DFT results

| compound | system | method | remark | thermodynamic energy threshold E_thr at 0 K [eV] |
|---|---|---|---|---|
| gas-phase dissociative electron attachment e⁻ + MoO2Cl(OMe) → MoO2Cl + OCH3⁻ | - | PBE0-D3(BJ)//ωB97X-D3(BJ) | not checked against measurements | 2.68 |
| gas-phase dissociative electron attachment e⁻ + EtCHO → CH3CHCHO⁻ + H | parent molecule: propanal | ωB97M-V//ωB97X-D3(BJ) | not checked against measurements | 2.25 |
| dissociative ionization of gaseous RhH(CO)3 into Rh(CO)3 + H⁺ + 2 e⁻ by electron impact | - | PBE0-D3(BJ)//ωB97X-D3(BJ) | not checked against measurements | 16.55 |
| ionizing electron–NiCl(OH) collision in the gas phase that yields the NiCl cation, a neutral OH fragment and 2 free electrons | - | r2SCAN-D4//ωB97X-D3(BJ) | not checked against measurements | 12.91 |
| the gas-phase dissociative ionization e⁻ + SiMe2(NH2)2 → SiMe(NH2)2 + CH3⁺ + 2 e⁻ | - | ωB97M-V//ωB97X-D3(BJ) | not checked against measurements | 13.77 |
| gas-phase dissociative ionization e⁻ + HfCl3(NHMe) → HfCl3⁺ + NHMe + 2 e⁻ | - | ωB97M-V//ωB97X-D3(BJ) | not checked against measurements | 12.20 |
| neutral F loss channel in DEA to gaseous XeF2 leaving XeF⁻ as a loosely bound complex | - | ωB97M-V//ωB97X-D3(BJ) | not checked against measurements | -1.12 |
| gas-phase dissociative ionization e⁻ + GaMe(NHtBu) → Ga(NHtBu) + CH3⁺ + 2 e⁻ | - | B2GP-PLYP-D3(BJ)//ωB97X-D3(BJ) | not checked against measurements | 10.85 |
| polar dissociation of an isolated RhBr3 molecule to RhBr2⁺ and Br⁻ by electron impact | - | PBE0-D3(BJ)//ωB97X-D3(BJ) | not checked against measurements; a ground state's spin is unsure | 7.99 |
| dissociative ionization of gaseous MoCl3Br2 into MoCl2Br2 + Cl⁺ + 2 e⁻ by electron impact | - | CCSD(T)//ωB97X-D3(BJ) | not checked against measurements; some of this molecule's thresholds have a large triples correction | 14.76 |
| dissociative ionization of gaseous SnHI into SnH + I⁺ + 2 e⁻ by electron impact | - | B2GP-PLYP-D3(BJ)//ωB97X-D3(BJ) | not checked against measurements | 13.02 |
| gas-phase dissociative electron attachment e⁻ + Hdmae → (CH3)2NCHCH2OH + H⁻ | parent molecule: 2-dimethylaminoethanol | r2SCAN-D4//ωB97X-D3(BJ) | not checked against measurements | 2.97 |
| dissociative ionization of gaseous ZrClBr2 into ZrBr2 + Cl⁺ + 2 e⁻ by electron impact | - | ωB97M-V//ωB97X-D3(BJ) | not checked against measurements | 18.22 |
| gas-phase dissociative ionization e⁻ + MgCpBr → MgCp⁺ + Br + 2 e⁻ | - | r2SCAN-D4//ωB97X-D3(BJ) | not checked against measurements | 10.88 |
| gas-phase dissociative ionization e⁻ + AlBr3(thf) → AlBr2(thf)⁺ + Br + 2 e⁻ | thf: tetrahydrofuran | B2GP-PLYP-D3(BJ)//ωB97X-D3(BJ) | not checked against measurements | 10.13 |
| ionizing electron–Ir(CO)(N2) collision in the gas phase that yields the Ir(CO) cation, a neutral N2 fragment and 2 free electrons | - | r2SCAN-D4//ωB97X-D3(BJ) | not checked against measurements | 10.03 |